At the RPBE level, TaAl3 (space group I4/mmm, no. 139) (D022, uniaxial [001] tension under a fixed hydrostatic tension of 2 GPa, all other stress components relaxed, stress and strain taken as increments from the hydrostatic state) shows a true tensile stress (at 1% tensile strain) of 2.34 GPa, a true tensile stress (at 2.5% tensile strain) of 5.65 GPa, a true tensile stress (at 5% tensile strain) of 10.6 GPa, a true tensile stress (at 7.5% tensile strain) of 14.9 GPa, a true tensile stress (at 10% tensile strain) of 18.4 GPa and a true tensile stress (at 12.5% tensile strain) of 21.2 GPa.
According to PBEsol, F diffusion along the Σ5 (310)[001] symmetric tilt grain boundary in fcc Rh (remark: the same calculation in r2SCAN missed its lab check) has an activation energy including any defect formation (along [001]) of 1.61 eV, an activation energy including any defect formation (along [1-30]) of 1.05 eV, an activation energy in the easiest direction minus the bulk's of -1.42 eV and an activation energy in the easiest direction minus the bulk's, plus the segregation energy of -2.98 eV.
At the r²SCAN level, an O atom (bonded to 2 In and 2 Zn; to 3 In and 1 Zn without the defect; 2.17 Å from the defect) at an O vacancy with one H 3.4 Å away (charge -1; as H on metal; the missing O was bonded to 3 In and 1 Zn; the metals nearest to the vacant site are In at 1.7 Å, Zn at 2.0 Å, Zn at 2.2 Å, Zn at 2.7 Å and Zn at 3.0 Å) in amorphous indium-zinc oxide (1:3 In:Zn) (remark: not checked against measurements; a learned potential made the glass; it may ionize in a larger cell; metals trap two of the electrons, and in HSE06 such forms are almost never as stable as charge +1; without the cell's charged background, about 0.2 eV higher per unit of positive charge; with the core hole its sign may differ) shows an initial-state O 1s binding-energy shift (relative to its element's mean in the defect-free film) of 0.11 eV and an initial-state O 1s binding-energy shift (relative to the same atom without the defect) of 0.24 eV.
At the r2SCAN ΔSCF on r2SCAN+rVV10 geometries level, an N atom (in C4H12N2Ti; bonded to 2 C and Ti) of the adsorbed product of the step Ti(NMe2)3* → Ti(NMe2)2* + NMe2* (earlier: Ti(NMe2)4 dissociates at its bond to NMe2) on bare Mo(110) (coverage 0.89 per nm²) (remark: not checked against measurements; the product may have lower forms; the hole is probably overscreened in this small cell) shows a core-level N 1s binding-energy shift (relative to N bonded to 2 C and Ti in gaseous Ti(NMe2)4, after adding the adsorbate-free surface's work function) of -0.30 eV and a final-state (screening) part of the N 1s shift (relative to N bonded to 2 C and Ti in gaseous Ti(NMe2)4, after adding the adsorbate-free surface's work function) of -1.89 eV.
According to r²SCAN, polar orthorhombic (Pca21) Hf0.5Zr0.5O2 with Sr on 6.25% of the cation sites and Nb on 12.5% of the cation sites (zero stress, single Hf13Zr13Nb4Sr2O64 SQS cell, homogeneous polarization switching with polar and spacer layers interchanged) (remark: not checked against measurements) has an energy of the reversed state relative to the start, with the dopants left in place of 6.5 meV per formula unit and a spontaneous polarization (half the charge switched along c) of 48.1 μC/cm².
At the HSE06 level, Pd incorporated on the Si sublattice (Pd_Si) in beta-Si3N4 (charge +1, spin 1/2, about Cs symmetry, nucleus: N with 3 Si at 1.71 to 1.73 Å, 4.39 Å from the atom with the most spin) shows a net p spin on the atom (in its PAW sphere) of 0.023 electrons.
At the HSE06-D3(BJ)//r2SCAN+rVV10 level, the ligand transfer F* + SOCl2 → Cl* + SOFCl, which hands Cl to a top Zr atom (originally bonded to 5 F and 3 O) on fluorinated (-111)-oriented slab of monoclinic ZrO2 with 18.0 × 10¹⁴ fluorine atoms per cm² (1.33 nm^2 surface supercell) (remark: not checked against measurements; the starting site has a lower form; the surface is metastable, as it has a lower form) shows an adsorption energy before reaction (negative if bound) of -0.87 eV.
According to HSE06-D3//r2SCAN+rVV10, RuO4 adsorbed on germanium (100)-(2×1) terminated with one Cl per dimer atom (coverage 0.78 per nm², reacted: 2 of its O on 1 Ge, 1 of its O on 2 Ge, inserted into a surface bond, and in the surface 2 Ge-Ge bonds opened) (remark: not checked against measurements; other products may be lower) has a reactive adsorption energy from the gas (negative if exothermic) of -2.79 eV.
At the PBEsol level, diffusion of the pair of substitutional Ti and a vacancy on Si sites along the (011) twin boundary in MnP-type NiSi (remark: not checked against measurements) shows a segregation energy from the same defect in bulk NiSi (negative if bound) of -0.43 eV.
According to PBEsol on HSE06 geometries, Re incorporated on the Ga sublattice (Re_Ga) in GaN (charge +1, spin 1/2, about Cs symmetry, nucleus: N with 1 Re at 1.93 Å and 3 Ga at 1.98 to 2.00 Å, 1.93 Å from the atom with the most spin, mean of 2 alike) (remark: the sign means little, as η is near 1) has a quadrupole coupling eQVzz/h of ¹⁴N of 0.32 MHz.
According to RPBE//rev-vdW-DF2, the reaction CoH(PF3)4* → CoH(PF3)3* + PF3* on Si-terminated CoSi2(111) precovered with 6.1 Co per nm² (1.49 nm² cell) (remark: an adsorbed state may be short-lived; the program warned about an electronic state; no saddle, as the path falls straight to the products; further bonds break past the saddle; the reactant is unbound in this method, so this means little) has an energy of the proposed path's top above the adsorbed reactant of 0.84 eV.
At the harmonic transition-state theory on optB88-vdW//rev-vdW-DF2 level, the SiH2Cl2* → SiH2Cl* + Cl* step on RhSi(011) with Si termination, MnP prototype, axes b < a < c, and 10.1 F per nm² preadsorbed (cell cross-section 1.58 nm^2) (remark: the same calculation in rev-vdW-DF2 missed its lab check on clean surfaces' barriers; the surface itself rearranges; the layer rearranges into a lower form than its reference; the layer has a lower arrangement that the search missed; counts from the reactant's rearranged layer; the top may be too high, as its layer is in a higher form than the reactant's; may include a further rebuilding of the surface; only an estimate, as no saddle converged) shows a log10 of the forward rate constant in s⁻¹ (200 °C) of 5.9, a log10 of the forward rate constant in s⁻¹ (300 °C) of 7.0 and a log10 of the forward rate constant in s⁻¹ (400 °C) of 7.8.
According to PBEsol on HSE06 geometries, a Ga vacancy with added H (charge 0; 1.3 Å into the amorphous InGaZnO4 from the interface; nearest its centre are O at 0.9 Å, H at 1.1 Å and In at 1.6 Å) in a stack of a-SiO2/a-InGaZnO4 stack (model 2) (remark: atoms' shifts narrowly missed their lab check; one small model of the interface; includes a wider rearrangement of the stack; atoms move off their sites) has an initial-state Zn 2p binding-energy shift caused by the defect (one atom 2.9 Å from the defect's centre, the higher in value of 2 sorts there) of 0.03 eV, an initial-state In 3d binding-energy shift caused by the defect (one atom 3.1 Å from the defect's centre) of 0.60 eV, an initial-state O 1s binding-energy shift caused by the defect (one atom 3.2 Å from the defect's centre) of 0.76 eV, an initial-state Ga 2p binding-energy shift caused by the defect (one atom 3.3 Å from the defect's centre) of 0.38 eV, an initial-state O 1s binding-energy shift caused by the defect (one atom 3.3 Å from the defect's centre) of 0.38 eV and an initial-state O 1s binding-energy shift caused by the defect (one atom 3.4 Å from the defect's centre) of 0.23 eV.
According to HISS, near-interface Fe_In plus H in an a-HfO2/a-In2O3 stack (within non-crystalline In2O3, 3.0 Å from interface no. 1) (remark: one site in one model; not checked against measurements) has a binding energy (positive if bound) relative to a free H atom (charge +1 before and after) of 5.34 eV and a binding energy (positive if bound) relative to a free H atom (Fermi level at the CBM of amorphous In2O3) of 3.77 eV.
According to HSE06 at r2SCAN's lattice, Li incorporated on the Zn sublattice next to Si incorporated on the Zn sublattice (Li_Zn–Si_Zn) in ZnO (charge +1, Cs symmetry, local vibrational mode: the highest of 8 found about its light atoms, mainly a stretch of O-Si) (remark: its lab check passed, but had no case like this; further local modes may be missing) has a harmonic wavenumber of 886 cm-1.
According to RPBE//r2SCAN+rVV10, the etch reaction 1/2 Sc2O3(s) + 3 CH3COOH(g) → Sc(CH3COO)3(g) + 1.5 H2O(g) of Sc2O3 in its bulk form (space group Ia-3) (remark: only r2SCAN+rVV10 has a lab check's verdict) has an overall reaction energy per atom removed of 0.01 eV.
At the rev-vdW-DF2 level, Ru(Me-amd)2(CO)2 adsorbed on Ru(0001) precovered with 15.7 Zn per nm² (1.59 nm² cell, Me-amd: N,N'-dimethylacetamidinate) shows a longest Ru-N bond length within the adsorbate of 2.14 Å, a longest C-N bond length within the adsorbate of 1.44 Å, a C-C bond length within the adsorbate of 1.50 Å, a longest Ru-C bond length within the adsorbate of 1.87 Å and a longest C-O bond length within the adsorbate of 1.17 Å.
At the HSE06 level, Er on B's site in BN (space group F-43m) shows a highest stable charge of 1 e and a lowest stable charge of 0.00 e.
According to LAK on r2SCAN geometries, an O atom (bonded to 2 In and 1 Ga; 3.11 Å from the defect) at an O vacancy with one H 2.3 Å away (charge -1; as H on metal; the missing O was bonded to 4 In; the metals nearest to the vacant site are Ga at 1.6 Å, In at 2.2 Å, In at 2.3 Å, In at 2.6 Å and In at 3.7 Å) in amorphous In-Ga oxide (In:Ga = 3:1) (remark: such values missed their lab check; a learned potential made the glass; it may ionize in a larger cell; metals trap two of the electrons, and in HSE06 such forms are almost never as stable as charge +1) has a quadrupole coupling C_Q of ¹⁷O of 4.82 MHz.
At the PBEsol level, Lu-substituted polar orthorhombic HfO2 with Lu on 6.25% of cation sites and 1.56% of the O sites vacant to compensate it ((001) layer strained biaxially by -2%, random alloy modelled by a single Hf30Lu2O63 SQS, no domain walls, long axis as 1 and polarization direction as 3, fluorite taken as the nonpolar reference) (remark: not checked against measurements) shows a piezoelectric constant d33,f of a clamped film (along its normal) of -1.65 pm/V.
According to r²SCAN, S on C's site next to a vacancy of C in C (space group Fd-3m) (net spin 1 μB at charge -1 and 0 μB at charge -2) (remark: such values missed their lab check) has a relaxation energy (charge -1, from the geometry of charge -2) of 0.17 eV, a Huang Rhys factor (charge -1, from the geometry of charge -2) of 1.9, an effective phonon energy (charge -1, along the -1/-2 configuration coordinate) of 88 meV, a relaxation energy (charge -2, from the geometry of charge -1) of 0.16 eV, a Huang Rhys factor (charge -2, from the geometry of charge -1) of 1.9 and an effective phonon energy (charge -2, along the -1/-2 configuration coordinate) of 88 meV.
According to r2SCAN with half a core hole, an O atom (neighbours Zn at 1.89 Å (which has 4 O), Zn at 1.89 Å (4 O), In at 2.02 Å (5 O)) in amorphous In-Ga-Zn oxide (In:Ga:Zn = 1:3:6) (defect-free, quenched sample 7, 1 eV broadening, energy scale calibrated to ZnO's measured peak) (remark: such values missed their lab check; a learned potential made the glass) has an onset of the O K-edge absorption (where the cross-section reaches 0.25 Mb) of 531.53 eV, a centroid of the O K-edge absorption (over 528 to 548 eV) of 538.79 eV, a peak energy of the O K-edge absorption (1st of 2 peaks) of 537.0 eV and a peak energy of the O K-edge absorption (2nd of 2 peaks) of 540.1 eV.
According to r²SCAN, a Ga atom (bonded to 4 O; 3.67 Å from the defect) at an O vacancy (charge 0; the missing O was bonded to 2 Ga and 1 Zn; nearest metals Ga at 1.5 Å, Ga at 1.7 Å, Zn at 2.6 Å, Zn at 3.2 Å and Ga at 3.6 Å) in amorphous gallium-zinc oxide (2:1 Ga:Zn) (remark: such values missed their lab check; a learned potential made the glass) has a quadrupole coupling C_Q of ⁷¹Ga of 11.5 MHz and a field-gradient asymmetry η of 0.36.
According to harmonic transition-state theory on rev-vdW-DF2, the Langmuir–Hinshelwood step Si3H8* + F* → SiH3SiH2SiH2* + HF* on F-precovered (15.7 F per nm²), Si-terminated TaSi2(10-12) (cell cross-section 1.53 nm^2) (remark: this method missed its lab check on clean surfaces' barriers; the surface itself rearranges; the layer rearranges into a lower form than its reference; the layer has a lower arrangement that the search missed; the barrier may be far too high, as the path may not begin at the reactant's lowest pose; the layer rearranges into a higher form than its reference, and a lower one may exist; the search may have missed a lower arrangement of the layer; may include a further rebuilding of the surface) has a log10 of the backward rate constant in s⁻¹ (300 °C, per site at unit coverages) of -4.2.